First-principles data

According to r2SCAN, ScPd2In7 (space group I4/mmm, No. 139) has an interband ε2 (3 eV) of 14 and an interband ε2 (5 eV) of 5.3.

At the r2SCAN level, Mg12AuIn3 (space group P4/mmm, No. 123) shows a mean Bader charge (Mg) of 1.17 e, a mean Bader charge (Au) of -4.15 e and a mean Bader charge (In) of -3.30 e.

At the r2SCAN level, La2RhIn3 (space group Pmm2, No. 25) shows a nearest neighbours (Rh–In) of 2.73 Å, a nearest neighbours (In–In) of 2.87 Å, a nearest neighbours (La–Rh) of 3.01 Å and a nearest neighbours (La–In) of 3.23 Å.

At the r2SCAN+rVV10 level, NaHf2Te4 (space group P2/m, No. 10) shows a volume of 30.4 Å³ per atom.

According to r2SCAN+rVV10, Tl2Ca(CO3)2 (space group R-3m, No. 166) has an electron mass (in the ab plane) of 1.6 m_e and an electron mass (along c) of 0.94 m_e.

At the r2SCAN+U+rVV10 level, FeSbO2Br (space group P21) shows an energy above hull of 50 meV/atom, a density of 5.61 g/cm³ and a formation energy with spin-orbit coupling of -1.277 eV/atom.

According to r2SCAN shifted to the HSE06 gap + spin-orbit coupling, Cs2YScTe4 (space group P2/m) has a refractive index at 589 nm (perpendicular to the ab plane) of 2.77, a refractive index at 589 nm (along b) of 3.20 and a refractive index at 589 nm (along a) of 3.25.

At the r2SCAN level, Ag2Au5Al2 (space group C2/m, No. 12) shows a nearest neighbours (Au–Al) of 2.57 Å and a nearest neighbours (Ag–Au) of 2.82 Å.

At the r2SCAN+rVV10 level, SrIn2SnCl6 (space group R3) shows a mean Bader charge (Sr) of 1.62 e, a mean Bader charge (In) of 0.78 e, a mean Bader charge (Sn) of 1.34 e and a mean Bader charge (Cl) of -0.75 e.

At the r2SCAN level, YSc3 (space group Imm2) shows an elastic constant (C44) of 30.6 GPa, an elastic constant (C55) of 29.6 GPa and an elastic constant (C66) of 32.0 GPa.

At the r2SCAN+rVV10 level, C12H13N3 (space group P-1, No. 2) shows a volume of 8.9 Å³ per atom.

According to r2SCAN, Sr3Ag3Al8 (space group Immm) has a reflectance (450 nm) of 60 %, a reflectance (550 nm) of 60 %, a reflectance (633 nm) of 59 % and a reflectance (650 nm) of 59 %.